Computed values

At the r²SCAN+rVV10 level, C10H8CoN2S2 in C2/c shows a slope of E_g versus pressure of -63.8 meV/GPa, a calculated change in band gap per unit volumetric strain of 0.68 eV, a calculated V(∂E_g^dir/∂V) of 0.44 eV, a d ln M/d ln V of 0.02 and a bulk modulus B of 10.6 GPa. According to r2SCAN meta-GGA, monoclinic Ag2PtF8 in #12 has an average on-site plus induced spin moment μ_s per Ag of 1 μB. At the r2SCAN meta-GGA level, tetragonal La2Y4Sn3O2 in #139 shows a number of electrons in occupied 5s states per Sn atom of 1.3, an E_F-referenced center of mass of the occupied Sn 5s partial DOS of -7.44 eV, a number of electrons in occupied 5p states per Sn atom of 3.2, an E_F-referenced center of mass of the occupied Sn 5p partial DOS of -1.96 eV, a number of electrons in occupied 2p states per O atom of 4.9 and an E_F-referenced center of mass of the occupied O 2p partial DOS of -5.47 eV. According to r²SCAN+rVV10, Er4O3Br4 in Pmm2 has a shortest Er–O distance of 2.15 Å and a shortest Er–Br distance of 3.06 Å. At the r2SCAN meta-GGA level, tetragonal La2Ni4RhGe3 in #115 shows a CIELAB lightness of 76, an a* value of 4, a b* coordinate in CIELAB colour space of 5 and a C* (CIELAB color) of 7. At the r2SCAN meta-GGA level, trigonal NaLiIrF6 in #163 shows a Li quadrupolar coupling magnitude of 0.010 MHz, a highest-frequency Li NQR line of 0.005 MHz, an electric field gradient V_zz at F of 16.3 ×10²¹ V/m² and an EFG asymmetry (F) of 0.28. According to r²SCAN+rVV10, RbTl2F3 in Pmc21 has a ⟨V_Bader⟩(Rb) of 23.6 Å^3, a ⟨V_Bader⟩(Tl) of 27.5 Å^3 and a ⟨V_Bader⟩(F) of 15.5 Å^3. At the r2SCAN meta-GGA level, Sc4Pd3Pt in R-3m shows a ΔE_f of -1.02 eV atom⁻¹.